Calculated properties

NbKS₄ [No. 15] / r²SCAN+rVV10 shifted to the HSE06 gap / calculated E_onset − Eg: 0.17 eV / direct optical absorption onset E_onset at 10 μm⁻¹: 1.94 eV / direct optical absorption coefficient α at λ = 589 nm: 13 per μm / theoretical maximum power conversion efficiency of a 0.5 μm thick solar cell from direct absorption: 25.9 %
RhFeMgO₄ [No. 91] / r²SCAN+U shifted to the HSE06 gap / calculated E_onset − Eg: 0.17 eV / direct optical absorption onset E_onset at 10 μm⁻¹: 3.05 eV / direct optical absorption coefficient α at λ = 589 nm: 0.00 per μm / theoretical maximum power conversion efficiency of a 0.5 μm thick solar cell from direct absorption: 7.9 %